DFT results

an AlZr₄(110) slab (I4/m) (9.9 Å film) was studied in DFT-LDA, where its electron work function equals 2.9 eV.

The point defect N_O in AlSr₃O (Pm3̄m) (1 in 8) was studied in vdW-DF-cx (remark: doubtful: it includes the strain energy of another functional's geometry), where its substitution energy E_sub equals 3.7 eV.